DFT results

## Zr$_{2}$Sc$_{5}$Pb$_{2}$N$_{6}$ (P6$_{3}$/mmc)
r2SCAN+rVV10 results
bulk modulus: 127 GPa

## Sc$_{3}$Cs$_{2}$O$_{2}$N$_{2}$ (P2$_{1}$/m)
r2SCAN+rVV10 results
heat of formation: -2.29 eV/atom